Crystal, Space group, Method, Remark, Highest phonon wavenumber at q = 0 (without LO–TO splitting) [cm⁻¹]
C3H6Cl6Si3, P-1, HSE06+D3(BJ), without LO-TO splitting, 3135
Fe2Co3Ni2, R3m, SevenNet-0 (machine-learned potential), without LO-TO splitting, 306